First-principles data

DFT-r2SCAN predicts that an O vacancy holding one H (charge +1) in a-InGaZnO4 cooled at a rate of 270 × 10¹² K/s (remark: not checked against measurements; a learned potential made the glass; without the cell's charged background, about 0.2 eV higher per unit of positive charge; with the core hole its sign may differ; some sites include a lasting rearrangement of the glass) has a defect-induced change in the average initial-state 1s binding energy of the same oxygen atoms within 4 Å of the defect (mean across 24 sites) of 0.11 eV, an initial-state chemical shift of the O 1s binding energy (average for neighbouring O atoms up to 4 Å from the defect, relative to their own defect-free values, lower end of the range over 24 sites) of -0.24 eV and an initial-state O 1s core-electron binding energy shift (ΔCEBE) from the same atoms in the defect-free host, averaged over O within 4 Å of the defect, maximum of 24 sites sampled of 0.34 eV.
DFT-r2SCAN predicts that an O atom (bonded to 2 In and 1 Zn; 3.83 Å from the defect) at interstitial H (charge -1; as H on metal; nearest metals Zn at 1.7 Å, In at 2.0 Å, In at 2.6 Å, Zn at 3.0 Å and Ga at 3.1 Å) in a-InGaZnO (In:Ga:Zn = 5:1:6) (remark: not checked against measurements; a learned potential made the glass; usually not the lowest form at this charge; without the cell's charged background, about 0.2 eV higher per unit of positive charge; with the core hole its sign may differ) has an initial-state chemical shift of the O 1s binding energy from its mean in the defect-free film of -0.42 eV and an O 1s binding energy shift in the initial-state approximation, relative to the same atom without the defect of -0.05 eV.
DFT-r2SCAN gives an O atom (bonded to 3 In and 1 Zn; 3.33 Å from the defect) at interstitial H (charge -1; as H on metal; nearest metals Zn at 1.7 Å, Zn at 1.7 Å, Ga at 2.5 Å, Zn at 3.0 Å and Ga at 3.2 Å) in a-InGaZnO (In:Ga:Zn = 1:1:2) (remark: not checked against measurements; a learned potential made the glass; usually not the lowest form at this charge; without the cell's charged background, about 0.2 eV higher per unit of positive charge; with the core hole its sign may differ) an initial-state chemical shift of the O 1s binding energy from its mean in the defect-free film of -0.06 eV and an O 1s binding energy shift in the initial-state approximation, relative to the same atom without the defect of -0.18 eV.
DFT-r2SCAN predicts that an O atom (bonded to 2 Ga and 1 Zn; to 2 Ga and 2 Zn without the defect; 2.34 Å from the defect) at interstitial H (charge +1; as a hydroxyl; nearest metals Zn at 2.5 Å, Zn at 2.5 Å, Zn at 2.7 Å, Zn at 2.9 Å and Zn at 3.2 Å) in amorphous ternary oxide containing gallium and zinc in a mole ratio of 1 to 2 (remark: not checked against measurements; a learned potential made the glass; includes a lasting rearrangement of the glass; without the cell's charged background, about 0.2 eV higher per unit of positive charge; with the core hole its sign may differ) has an initial-state chemical shift of the O 1s binding energy from its mean in the defect-free film of -0.50 eV and an O 1s binding energy shift in the initial-state approximation, relative to the same atom without the defect of -0.35 eV.
DFT-r2SCAN predicts that an O atom (bonded to 4 In; 3.21 Å from the defect) at an O vacancy (charge +2; the missing O was bonded to 4 In; nearest metals In at 2.4 Å, In at 2.5 Å, In at 2.6 Å, In at 3.1 Å and In at 3.2 Å) in amorphous In-Ga oxide (In:Ga = 3:1) (remark: not checked against measurements; a learned potential made the glass; includes a lasting rearrangement of the glass; without the cell's charged background, about 0.2 eV higher per unit of positive charge; with the core hole its sign may differ) has an initial-state chemical shift of the O 1s binding energy from its mean in the defect-free film of 0.54 eV and an O 1s binding energy shift in the initial-state approximation, relative to the same atom without the defect of 0.13 eV.
DFT-r2SCAN gives an O atom (bonded to 1 In and 3 Zn; 3.50 Å from the defect) at an O vacancy holding two H (charge 0; as two H on metals; the missing O was bonded to 2 In and 2 Zn; nearest metals In at 2.2 Å, In at 2.2 Å, Zn at 2.6 Å, Zn at 3.1 Å and In at 3.7 Å) in a-InGaZnO (In:Ga:Zn = 2:1:2) (remark: not checked against measurements; a learned potential made the glass; with the core hole its sign may differ) an initial-state chemical shift of the O 1s binding energy from its mean in the defect-free film of 0.10 eV and an O 1s binding energy shift in the initial-state approximation, relative to the same atom without the defect of 0.28 eV.
DFT-r2SCAN gives an O atom (bonded to 3 In and 1 Zn; 3.85 Å from the defect) at an O vacancy holding one H (charge -1; as H on metal; the missing O was bonded to 2 In and 1 Ga; nearest metals Ga at 1.5 Å, In at 1.7 Å, In at 2.3 Å, Ga at 3.8 Å and In at 3.9 Å) in a-InGaZnO (In:Ga:Zn = 2:1:1) (remark: not checked against measurements; a learned potential made the glass; metals trap two of the electrons, and in HSE06 such forms are almost never as stable as charge +1; without the cell's charged background, about 0.2 eV higher per unit of positive charge; with the core hole its sign may differ) an initial-state chemical shift of the O 1s binding energy from its mean in the defect-free film of 0.26 eV and an O 1s binding energy shift in the initial-state approximation, relative to the same atom without the defect of -0.02 eV.
DFT-r2SCAN gives an O atom (bonded to 3 Ga; 3.86 Å from the defect) at interstitial H (charge +1; as a hydroxyl; nearest metals Ga at 2.3 Å, Zn at 2.7 Å, In at 2.7 Å, Ga at 2.9 Å and In at 2.9 Å) in a-InGaZnO (In:Ga:Zn = 1:3:2) (remark: not checked against measurements; a learned potential made the glass; without the cell's charged background, about 0.2 eV higher per unit of positive charge; with the core hole its sign may differ) an initial-state chemical shift of the O 1s binding energy from its mean in the defect-free film of 0.76 eV and an O 1s binding energy shift in the initial-state approximation, relative to the same atom without the defect of 0.25 eV.
DFT-r2SCAN predicts that an O atom (bonded to 4 Ga; 3.37 Å from the defect) at interstitial H (charge +1; as a hydroxyl; nearest metals Ga at 2.4 Å, Ga at 2.5 Å, Ga at 3.0 Å, Ga at 3.3 Å and Ga at 3.4 Å) in amorphous Ga2O3 (remark: not checked against measurements; a learned potential made the glass; without the cell's charged background, about 0.2 eV higher per unit of positive charge; with the core hole its sign may differ) has an initial-state chemical shift of the O 1s binding energy from its mean in the defect-free film of 0.34 eV and an O 1s binding energy shift in the initial-state approximation, relative to the same atom without the defect of 0.52 eV.
DFT-r2SCAN predicts that an O atom (bonded to 1 In and 2 Zn; 3.63 Å from the defect) at an O vacancy (charge +2; the missing O was bonded to 2 In, 1 Ga and 1 Zn; nearest metals Ga at 2.1 Å, In at 2.4 Å, In at 2.5 Å, Zn at 2.7 Å and In at 3.0 Å) in amorphous In-Ga-Zn oxide (In:Ga:Zn = 4:2:3) (remark: not checked against measurements; a learned potential made the glass; without the cell's charged background, about 0.2 eV higher per unit of positive charge; with the core hole its sign may differ) has an initial-state chemical shift of the O 1s binding energy from its mean in the defect-free film of -0.42 eV and an O 1s binding energy shift in the initial-state approximation, relative to the same atom without the defect of 0.03 eV.
DFT-r2SCAN predicts that an O atom (bonded to 4 In; 2.45 Å from the defect) at an O vacancy holding one H (charge +1; as H on metal; the missing O was bonded to 4 In; nearest metals In at 2.0 Å, In at 2.1 Å, In at 2.4 Å, In at 2.4 Å and In at 3.7 Å) in amorphous In2O3 (remark: not checked against measurements; a learned potential made the glass; without the cell's charged background, about 0.2 eV higher per unit of positive charge; with the core hole its sign may differ) has an initial-state chemical shift of the O 1s binding energy from its mean in the defect-free film of 0.47 eV and an O 1s binding energy shift in the initial-state approximation, relative to the same atom without the defect of 0.44 eV.
DFT-r2SCAN gives an O atom (bonded to 3 In and 1 Ga; 2.98 Å from the defect) at interstitial H (charge -1; as H on metal; nearest metals Ga at 1.7 Å, In at 1.9 Å, Zn at 2.2 Å, Ga at 3.0 Å and In at 3.4 Å) in a-InGaZnO (In:Ga:Zn = 3:1:2) (remark: not checked against measurements; a learned potential made the glass; the structure isn't a minimum in HSE06; usually not the lowest form at this charge; without the cell's charged background, about 0.2 eV higher per unit of positive charge; with the core hole its sign may differ) an initial-state chemical shift of the O 1s binding energy from its mean in the defect-free film of 0.54 eV and an O 1s binding energy shift in the initial-state approximation, relative to the same atom without the defect of -0.03 eV.
DFT-r2SCAN predicts that an O atom (bonded to 2 In and 2 Zn; 2.68 Å from the defect) at an O vacancy (charge +2; the missing O was bonded to 1 In and 3 Zn; nearest metals Zn at 2.3 Å, Zn at 2.3 Å, Zn at 2.5 Å, In at 2.5 Å and Zn at 3.0 Å) in amorphous In-Zn oxide (In:Zn = 1:1) (remark: not checked against measurements; a learned potential made the glass; without the cell's charged background, about 0.2 eV higher per unit of positive charge; with the core hole its sign may differ) has an initial-state chemical shift of the O 1s binding energy from its mean in the defect-free film of 0.80 eV and an O 1s binding energy shift in the initial-state approximation, relative to the same atom without the defect of 0.85 eV.